First-principles data

At the DFT (PBEsol) level, the (0001) surface plane of iron oxide (Fe2O3) [R-3c] (6.6 Å thick film) shows a DOS near E_F (about ±0.2 eV) of 0.781 states/eV per atom and a spin polarization near the Fermi level of -92.17 %.